transition-state theory on rev-vdW-DF2//r2SCAN+rVV10 run on GaN(10-10), with one OH on each top Ga and one H on each top N, etch step *Ga + *OH + HCl(g) + H2O(g) → *Ga-Cl + H2O(g) + H2O(g) (HCl turning OH into H2O, with H2O as the proton's relay), 0.99 nm² cell (remark: not checked against measurements; the products lie above the transition state) finished: log10 of the rate constant of crossing the barrier in s⁻¹ (from an intermediate, 25 °C) = 7.5, log10 of the rate constant of crossing the barrier in s⁻¹ (from an intermediate, 250 °C) = 10.0, log10 of the rate constant of crossing the barrier in s⁻¹ (from an intermediate, 600 °C) = 11.4
transition-state theory on r2SCAN+rVV10 run on clean Si(001)-2x1, Ge top layer, reaction Sb (adatom) + Ge (top layer) → Sb (top layer) + Ge (adatom) (an adatom's exchange into the top layer), 2.36 nm² cell (remark: not checked against measurements) finished: log10 of the rate constant of crossing the barrier in s⁻¹ (400 °C) = 5.9, log10 of the rate constant of crossing the barrier in s⁻¹ (600 °C) = 7.5, log10 of the rate constant of crossing the barrier in s⁻¹ (800 °C) = 8.5, log10 of the rate constant of crossing the barrier in s⁻¹ (1000 °C) = 9.2
transition-state theory on r2SCAN+rVV10 run on clean silicon (001) 2×1 surface with one arsenic atom in the nearest like top-layer site not bonded to the site, reaction AsH3(g) → AsH2* + H* (dissociative adsorption) at the two atoms of one dimer (bare Si and bare Si), 2.36 nm² cell (remark: this method missed its lab check on barriers; a lower path may exist; the adsorbed state is at another site) finished: log10 of the rate constant of crossing the barrier in s⁻¹ (from the adsorbed state, 400 °C) = 8.2, log10 of the rate constant of crossing the barrier in s⁻¹ (from the adsorbed state, 600 °C) = 9.2, log10 of the rate constant of crossing the barrier in s⁻¹ (from the adsorbed state, 800 °C) = 9.8, log10 of the rate constant of crossing the barrier in s⁻¹ (from the adsorbed state, 1000 °C) = 10.3
transition-state theory on ωB97M-V//r2SCAN+rVV10 with a CCSD(T) cluster correction run on SiO₂(101) (α-cristobalite) with a surface hydroxyl density of 4.9 nm⁻² in the form of single silanols, etch step (*O)3Si(OH) + HF(g) + HF(g) → (*O)2SiF(OH) + *OH + HF(g) (HF breaking the Si-O back bond, with a second HF as the proton's relay), 1.63 nm² cell (remark: r2SCAN+rVV10 missed its lab check on barriers) finished: log10 of the rate constant of crossing the barrier in s⁻¹ (from the adsorbed state, 25 °C) = -13.9, log10 of the rate constant of crossing the barrier in s⁻¹ (from the adsorbed state, 250 °C) = -2.7, log10 of the rate constant of crossing the barrier in s⁻¹ (from the adsorbed state, 600 °C) = 3.2
transition-state theory on rev-vdW-DF2//r2SCAN+rVV10 run on otherwise clean Si(001)-(2×1) with a Ge top layer, reaction SiH2Cl* → SiH2* + Cl* (decomposition of an adsorbed fragment; the group's Cl moves to a surface Ge atom that is three or more bonds from its site, and its Si atom bonds to a surface Ge atom that is two bonds from its site) at the two atoms of one dimer (Ge-SiH2Cl and Ge-Cl), 2.36 nm² cell (remark: r2SCAN+rVV10 missed its lab check on barriers; a state with two lone dangling bonds may have a lower, spin-polarized form) finished: log10 of the rate constant of crossing the barrier in s⁻¹ (400 °C) = 5.8, log10 of the rate constant of crossing the barrier in s⁻¹ (600 °C) = 7.2, log10 of the rate constant of crossing the barrier in s⁻¹ (800 °C) = 8.0, log10 of the rate constant of crossing the barrier in s⁻¹ (1000 °C) = 8.6
transition-state theory on rev-vdW-DF2//r2SCAN+rVV10 run on β-Si₃N₄(0001) slab covered with 6.0 F/nm² and 6.0 NH/nm², etch step (*N)2(*NH)SiF + HF(g) + NH3(g) → (*N)2SiF2···*NH2 + NH3(g) (HF adding across the Si-N back bond (to *NH), with NH3 as the proton's relay), 1.50 nm² cell (remark: r2SCAN+rVV10 missed its lab check on barriers; the products lie above the transition state) finished: log10 of the rate constant of crossing the barrier in s⁻¹ (from the adsorbed state, 25 °C) = -8.5, log10 of the rate constant of crossing the barrier in s⁻¹ (from the adsorbed state, 250 °C) = -0.2, log10 of the rate constant of crossing the barrier in s⁻¹ (from the adsorbed state, 600 °C) = 4.3
transition-state theory on rev-vdW-DF2//r2SCAN+rVV10 run on Ru(0001) with 4.0 Cl/nm² on the terrace, etch step *RuO2 + *Cl → RuO2Cl(g) (the Ru is an adatom, and takes Cl from the terrace), 1.01 nm² cell (remark: not checked against measurements; a higher saddle may lie on the way; the products lie above the transition state) finished: log10 of the rate constant of crossing the barrier in s⁻¹ (25 °C) = 2.2, log10 of the rate constant of crossing the barrier in s⁻¹ (250 °C) = 6.8, log10 of the rate constant of crossing the barrier in s⁻¹ (600 °C) = 9.3
transition-state theory on rev-vdW-DF2//r2SCAN+rVV10 run on otherwise clean Ge(001)-2×1 with one B atom as the first atom's dimer partner, reaction H* + H* → H2(g) (recombinative desorption) at neighbouring atoms of two dimers in one row (Ge-H and Ge-H), 2.56 nm² cell (remark: r2SCAN+rVV10 missed its lab check on barriers) finished: log10 of the rate constant of crossing the barrier in s⁻¹ (300 °C) = 2.7, log10 of the rate constant of crossing the barrier in s⁻¹ (400 °C) = 4.3, log10 of the rate constant of crossing the barrier in s⁻¹ (500 °C) = 5.5